Formula  Symmetry  System  Theory  Remark  Surface energy per unit area [J/m2]
CaZn2AlSi  No. 119  (100)-oriented surface, thickness t = 6.0 Å  DFT (PBEsol)  -  1.09
Hf2RuGe2  No. 127  (100)-oriented surface, thickness t = 12.8 Å  HSE06 hybrid DFT  doubtful: it includes the strain energy of another functional's geometry  2.13